## Sc2Si3 in Imm2
HISS+SOC results
theoretical energy band gap: 0.00 eV

## NaKTe in F4̄3m
WC results
remark: doubtful: it includes the strain energy of another functional's geometry
E_form: -0.92 eV atom⁻¹

## Pb₂CdSeTe₂ in Imm2
LDA results
DOS within ~0.2 eV of EF: 0.162 states/eV per atom

## PbSi₂ in P2/m, on the lattice of SnSi2
HSE06 results
DOS within ~0.4 eV of EF: 0.080 states/eV per atom